DFT results

Ba3FeO4 in P63/m, hexagonal
functional: HSE06
calculated least direct gap: 3.22 eV
density: 5.61 g/cm³

HgWO4 in P-421m
functional: r2SCANh
calculated least direct gap: 2.42 eV
density: 9.32 g/cm³
energy above competing phases: 158 meV/atom
experiment: HgWO4 (monoclinic, C2/c): density 9.212 g/cm³

CsBaCl3 in Pnma, orthorhombic
functional: HSE06
calculated least direct gap: 6.72 eV

CsPaS3 in Cmcm
functional: HSE06
calculated least direct gap: 2.56 eV
calculated band gap with spin-orbit coupling: 2.37 eV

LaMnON in Pmmn, orthorhombic
functional: HSE06
calculated least direct gap: 2.10 eV

NaGaBr2F2 in Cmcm, orthorhombic
functional: HSE06
calculated least direct gap: 4.37 eV

Rb2PtAs2 in Pnma, orthorhombic
functional: HSE06
calculated least direct gap: 1.95 eV

RbKNaSb in P63mc, hexagonal
functional: HSEsol
calculated least direct gap: 0.89 eV
density: 2.91 g/cm³
energy above competing phases: 4 meV/atom